Simulation summary

cubic WRu2Be (Fm-3m, No. 225) | r²SCAN | bulk modulus: 291 GPa
ZrReOs (Cmcm) | r²SCAN | bulk modulus: 271 GPa
tetragonal NaMnP (P4/nmm, No. 129) | r²SCAN | bulk modulus: 46 GPa
orthorhombic EuNiGa4 (Cmcm, No. 63) | r²SCAN | bulk modulus: 78 GPa